[rev-vdW-DF2] amorphous SiO2 surface carrying 4.1 × 10¹⁴ OH/cm², band of the antisymmetric C-H stretch of CH3 bonded to N (mixed with the symmetric C-H stretch of CH3 bonded to C; antisymmetric C-H stretch of CH2 bonded to C and N; the lower in wavenumber of 2 such; one mode per cell) at the reacting site after the step (O)2Hf(NEtMe)2* + H2O → (O)2Hf(NEtMe)(OH)* + HNEtMe (earlier: Hf(NEtMe)4 binds at O-H and loses NEtMe as HNEtMe, then the grafted group loses NEtMe as HNEtMe to another O-H), cell area 1.5 nm² (remark: such values missed their lab check in r2SCAN+rVV10; one small patch, and a learned potential made the glass; the product may have lower forms): wave number (harmonic) = 2927 cm-1